First-principles data

Task: estimate the PBEsol ΔSCF on r2SCAN+rVV10 geometries result for a surface Co atom (bonded to H and 7 Si; 0.6 Å below the adsorbate-free surface's top heavy atom) beside reacted HBr (split into Br (on Co and Si) and H (on Co)) on Si-terminated bare CoSi2(111) surface (outermost trilayer Si-Co-Si) (surface concentration Γ = 0.91 nm⁻²) (remark: its lab check passed, but had no case like this; its calibration, in a metal, may not carry over; other products may be lower).
Answer: binding energy Eb of the cobalt 2p3/2 level with respect to the Fermi energy after calibration to one experimental line 778.58 eV

Q: What does PBEsol ΔSCF on r2SCAN+rVV10 geometries give for a surface Co atom (bonded to 9 Co, and to N and F of the adsorbate; 0.3 Å above the adsorbate-free surface's top heavy atom) beside reacted NF3 (split into N (on Co) and 3 × F (on Co)) on bare Co(0001) slab (surface concentration Γ = 1.19 nm⁻²) (remark: its lab check passed, but had no case like this; its calibration, in a metal, may not carry over; other products may be lower; about the mean of a spin-split line)?
A: The binding energy Eb of the cobalt 2p3/2 level with respect to the Fermi energy after calibration to one experimental line is 778.16 eV.